Calculated properties

With SevenNet-l3i5 (machine-learned potential), we obtain for F substituting for Si (site 2 of 3) in open-framework Si (Si24) (Cmcm) (1 in 36) a substitution energy of -1.4 eV.
With r2SCAN+rVV10, we obtain for a substitutional Ni impurity at the Fe site (NiFe) in H2FePO5 (#15) (1/4 substitution) (remark: not the ground state; doubtful: the cell isn't fully relaxed) a substitution energy of 1.7 eV.